Calculated properties

compound; system; theory; remark; result
AlN; Zr–vacancy defect pair (Zr_Al–V_N), charge 0, spin 1, about Cs symmetry, nucleus: Al with 3 N at 1.90 to 1.92 Å, 2.93 Å from the atom with the most spin, mean of 2 alike; DD-PBE0 on HSE06 geometries; -; "²⁷Al CQ 3.81 MHz; atomic spin population (Voronoi partitioning) 0.200 electrons"
outward migration of atomic hydrogen at the silicon-terminated (110) surface of Mo3Si; 7 H* per cell, areal density 10.3 nm⁻², weakest-binding H emerging from its minimum-energy site ≤ 2.15 Å deep to its minimum-energy surface site, other H* staying adsorbed; RPBE on rescaled rev-vdW-DF2 geometries; "not checked against measurements; a lower route may have been missed"; zero-point-exclusive overall barrier height 0.39 eV